DFT results

When VPd2Pt3 [P21/m] is calculated with DFT-r2SCAN, the partial DOS of V 3d states at E_F per eV and V atom is 1.47, the partial DOS of Pd 4d states at E_F per eV and Pd atom is 0.60 and the partial DOS of Pt 5d states at E_F per eV and Pt atom is 0.73.

When orthorhombic La3Pt4Ga4 [Immm] is calculated with DFT-r2SCAN, the Pt–Ga nearest-neighbor distance is 2.62 Å and the La–Pt nearest-neighbor distance is 3.02 Å.

We ran r²SCAN+U on monoclinic Mn2TiF8 [C2/m] and found that its calculated direct band gap deformation potential ∂E_g,dir/∂ln V is 2.66 eV, its volume dependence of the magnetic moment, ∂ln m/∂ln V is 0.03 and its B is 56.7 GPa.

When cubic Sc2CoZn [Fm-3m] is calculated with DFT-r2SCAN, the number of 3d electrons per scandium atom in filled states is 2.1, the E_F-referenced center of mass of the occupied Sc 3d partial DOS is -1.57 eV, the number of 3d electrons per cobalt atom in filled states is 7.8, the E_F-referenced center of mass of the occupied Co 3d partial DOS is -1.97 eV, the number of 3d electrons per zinc atom in filled states is 9.9 and the E_F-referenced center of mass of the occupied Zn 3d partial DOS is -7.25 eV.

We ran DFT-r2SCAN on hexagonal LiNbO2 (lithium niobite) [P6_3/mmc] and found that its bulk modulus is 167 GPa.

We ran DFT-r2SCAN on tetragonal Mg3CuAu4 [P4/mmm] and found that its imaginary part of the interband dielectric function at 0.5 eV is 96, its imaginary part of the interband dielectric function at 0.75 eV is 34, its imaginary part of the interband dielectric function at 1 eV is 29, its imaginary part of the interband dielectric function at 1.25 eV is 27, its imaginary part of the interband dielectric function at 1.5 eV is 20 and its imaginary part of the interband dielectric function at 2 eV is 10.

We ran DFT-r2SCAN on rhombohedral YAu3Zn3 [R-3] and found that its Fermi-level DOS including spin-orbit effects is 0.27 per eV per atom.

We ran DFT-r2SCAN on hexagonal Ca2Pt3Cu [P6_3/mmc] and found that its bare intraband plasma frequency ħω_p is 3.60 eV, its lowest bare plasma energy over all polarisations is 3.00 eV, its quasi-static Q_LSPR (−ε_1/ε_2) at 633 nm is 0.07, its solar absorptance of an opaque sample is 43 %, its T_vis of a 10 nm film is 25 % and its width of the energy range where the principal components of Re ε differ in sign is 0.00 eV.

We ran DFT-r2SCAN on Mn5Ge2 [Ibam] and found that its net magnetization is 0.28 T and its spin polarization ratio at the Fermi level is -14 %. When Mn5Ge2 (κ, low-temperature phase) is measured, the saturation moment per atom is 0.14 μB (100 K, N-type ferrimagnet, compensation point 395 K).

We ran DFT-r2SCAN on CuGa5S8 [P-42m] and found that its electron effective mass is 0.25 m0.

When LiNp2F8 [C2/m] is calculated with DFT-r2SCAN, the absolute local spin moment on Np including SOC is 2.91 μB and the net spin moment with SOC is 6.74 μB per formula unit.

When monoclinic Na3Ca2NpSe6 [C2/m] is calculated with r²SCAN+rVV10, the energy separation to the next valence band of the same spin is 0.02 eV.

When tetragonal MnNi6Al [P4/mmm] is calculated with DFT-r2SCAN, the partial DOS of Mn 3d states at E_F per eV and Mn atom is 0.30, the partial DOS of Ni 3d states at E_F per eV and Ni atom is 0.50 and the partial DOS of Al 3p states at E_F per eV and Al atom is 0.17.

When tetragonal K3NiCl6 [P4/mnc] is calculated with r²SCAN+U+rVV10, the net magnetization is 0.044 T.

When tetragonal Sr2Rh3PdGe4 [P-4m2] is calculated with DFT-r2SCAN, the E_form is -0.72 eV per atom.

When orthorhombic TiFeSi2 [Immm] is calculated with DFT-r2SCAN, the magnetization M is 0.00 μB per atom.

When tetragonal RuRh2Ga4 [I4/mmm] is calculated with DFT-r2SCAN, the reflectance at a wavelength of 450 nm is 54 %, the reflectance at a wavelength of 550 nm is 55 %, the reflectance at a wavelength of 633 nm is 54 % and the reflectance at a wavelength of 650 nm is 54 %.

When Sr2MgGa4Ge3 [P-4m2] is calculated with DFT-r2SCAN, the reflectance at a wavelength of 450 nm is 58 %, the reflectance at a wavelength of 550 nm is 62 %, the reflectance at a wavelength of 633 nm is 59 % and the reflectance at a wavelength of 650 nm is 58 %.

When IrIn2Ga [I41/amd] is calculated with DFT-r2SCAN, the energy offset between the first and second valence bands is 0.00 eV.

When trigonal Ca3Cu2Ge2P4 [P-3m1] is calculated with DFT-HSE06, the calculated energy band gap is 0.00 eV.

When rhombohedral InPo [R3m] is calculated with r²SCAN+rVV10, the partial DOS of In 5s states at E_F per eV and In atom is 0.00, the partial DOS of In 5p states at E_F per eV and In atom is 0.002 and the partial DOS of Po 6p states at E_F per eV and Po atom is 0.003.

We ran DFT-r2SCAN on Ni15GaSb4 [P4/mmm] and found that its number of 5s electrons per antimony atom in filled states is 1.6, its E_F-referenced center of mass of the occupied Sb 5s partial DOS is -11.13 eV, its number of 5p electrons per antimony atom in filled states is 3.5 and its E_F-referenced center of mass of the occupied Sb 5p partial DOS is -5.56 eV.

When LiEuLuS3 [C2/m] is calculated with DFT-r2SCAN, the maximum spin moment within an atomic sphere is 6.78 μB.

When monoclinic In2SnSbTe4 [P2/m] is calculated with r²SCAN+rVV10, the bulk modulus is 45 GPa.